First-principles data

Crystal & System & Theory & Remark & Energy of the proposed path's top above the adsorbed reactant [eV] & Energy of the proposed path's top relative to the gas-phase reactant [eV] \\
\hline
the reaction Mo((CH3)3CN)2(N(CH3)2)2* → Mo((CH3)3CN)(N(CH3)2)2* + (CH3)3CN* on Si-terminated tetragonal MoSi2(112) precovered with 4.8 CH3 per nm² & 1.65 nm² cell & r²SCAN+rVV10//rev-vdW-DF2 & the same calculation in rev-vdW-DF2 missed its lab check on clean surfaces' barriers; the surface itself rearranges; the layer rearranges into a higher form than its reference, and a lower one may exist; getting through the layer probably has a higher barrier; no saddle, and the path may rise further & 3.61 & 2.94 \\